First-principles data

According to HSE06 on r2SCAN geometries, an O vacancy (charge +1; the missing O was bonded to 2 In and 2 Zn; nearest metals In at 2.1 Å, Zn at 2.4 Å, In at 2.4 Å, Zn at 2.8 Å and Zn at 3.8 Å) in amorphous-phase InGaZnO$_{4}$ (remark: not checked against measurements; a learned potential made the glass; it may ionize in a larger cell; this form is never the stable one in HSE06) has an rms EPR linewidth ΔB$_{rms}$ (whole pattern, In, Ga and H hyperfine structure) of 507.7 mT, a standard deviation of the complete electron paramagnetic resonance line shape from hyperfine coupling to all indium, gallium and hydrogen nuclei but the single largest contributor of 59.4 mT and an unpaired-spin participation ratio relative to the cell size (about 170 atoms) of 0.042.